La3BiO7 in Cmcm, (110) slab, terminated by a half layer of O over 3 O, from the bulk band edges by DFT-r2SCAN → E_vac − E_CBM 4.0 eV
CdZnS2 in I-42d, (001) slab, terminated by Zn (out of CdZn) over 2 S, from the bulk band edges by DFT-r2SCAN → E_vac − E_CBM 4.0 eV
KCaBe2(BO3)2F in P-31c, (0001) slab, terminated by Be over BO3, from the bulk band edges by DFT-r2SCAN → E_vac − E_CBM 1.1 eV
germanium difluoride in P212121, (001) slab, terminated by F over Ge, from the bulk band edges by DFT-HSE06 → E_vac − E_CBM 2.4 eV
Y11Nb3O24 in P1, (-112) slab, terminated by O over 5 O, from the bulk band edges by DFT-r2SCAN → E_vac − E_CBM 2.8 eV
cobalt antimony sulfide in P213, (110) slab, terminated by 2 Sb over CoSbS, from the bulk band edges by DFT-r2SCAN → E_vac − E_CBM 4.1 eV
Ag2TeS3 in Cmc21, (010) slab, terminated by S over Te and Ag2S2, from the bulk band edges by DFT-HSE06 → E_vac − E_CBM 3.6 eV
CrTi2O5 in P-1, (010) surface, ending in O over O and 2 Ti, from the bulk band edges by DFT-HSE06 → E_vac − E_CBM 3.6 eV
iron(III) tantalate in P2/c, (011) slab, terminated by O over Fe, from the bulk band edges by r2SCAN+U → E_vac − E_CBM 4.2 eV
Ag2GaAlS4 in I-4, (110) slab, terminated by S over AgGa, from the bulk band edges by DFT-HSE06 → E_vac − E_CBM 4.0 eV
LiZnN in F-43m, (311) surface, ending in half a plane of Li over N, from the bulk band edges by DFT-HSE06 → E_vac − E_CBM 1.7 eV
InSiTe in R-3m, (0001) slab, terminated by Te over In, from the bulk band edges by r2SCAN+rVV10 → E_vac − E_CBM 4.2 eV
Ca3Ti2O7 in I4/mmm, (100) slab, terminated by Ca3Ti2O7 over Ca3Ti2O7, from the bulk band edges by DFT-HSE06 → E_vac − E_CBM 2.4 eV
NiMnP2O7 in C2, (20-1) slab, terminated by O over O, a half layer of NiMnP2O2 and O, from the bulk band edges by DFT-HSE06 → E_vac − E_CBM 3.4 eV
samarium trihydride in P-3c1, (0001) slab, terminated by 3 H over H, from the bulk band edges by DFT-r2SCAN (remark: 4f levels left out) → E_vac − E_CBM 4.5 eV
La3Gd5O12 in I212121, (101) surface, ending in GdO over O and Gd2O2, from the bulk band edges by DFT-HSE06 → E_vac − E_CBM 0.3 eV
Ca2CuF8 in C2/m, (010) slab, terminated by 2 F over Ca2CuF4, from the bulk band edges by DFT-r2SCAN → E_vac − E_CBM 8.6 eV
calcium selenate in I41/a, (112) slab, terminated by O over O, O and O, from the bulk band edges by DFT-r2SCAN → E_vac − E_CBM 3.9 eV
Ba4Ti3O10 in I4/mmm, (100) slab, terminated by Ba4Ti3O10 over Ba4Ti3O10, from the bulk band edges by DFT-HSE06 → E_vac − E_CBM 2.1 eV
silicon dioxide in C2/c, (11-2) slab, terminated by O over O, from the bulk band edges by DFT-r2SCAN → E_vac − E_CBM 2.3 eV; vs expt.: SiO2 (amorphous): electron affinity = 0.9 eV (300 K, approximate)
SrSnSi3O9 in P-6c2, (11-20) surface, ending in SiO2 over O, from the bulk band edges by DFT-r2SCAN → E_vac − E_CBM 3.6 eV
CaAgVO4 in Pnma, (001) slab, terminated by a half layer of O over a half layer of O, Ag, V, 2 O, Ca, Ca, 2 O, V, Ag and 2 O, from the bulk band edges by DFT-r2SCAN → E_vac − E_CBM 4.0 eV
BaBiO2Cl in Cmcm, (101) surface, ending in 0.5 Cl (out of BaBiCl) over O, BaBiCl0.5 (out of BaBiCl) and O, from the bulk band edges by DFT-HSE06 → E_vac − E_CBM 2.1 eV
Mg5CdO6 in C2/m, (10-1) slab, terminated by O over Mg5CdO4, from the bulk band edges by DFT-r2SCAN → E_vac − E_CBM 1.3 eV